## K2AgAuTe2 (space group P-6m2), at 300 K
r²SCAN+rVV10 results
median speed (heat carriers along the worst direction): 1.1 km/s
median lifetime (heat carriers along the worst direction): 41 ps

## Cr2VS4 (space group C2/m)
r²SCAN and HSE06 results
static dielectric constant: 11.4

## YMgCuP$_2$ (space group P3m1, #156)
r2SCAN meta-GGA results
rms displacement along one axis at 0 K (Y): 0.039 Å
rms displacement along one axis at 0 K (Mg): 0.056 Å
rms displacement along one axis at 0 K (Cu): 0.054 Å
rms displacement along one axis at 0 K (P): 0.049 Å

## SrMnGe2O6 (space group C2/c), at 300 K
r²SCAN+U results
frequency below which heat is carried (50%): 55 cm-1
frequency below which heat is carried (90%): 187 cm-1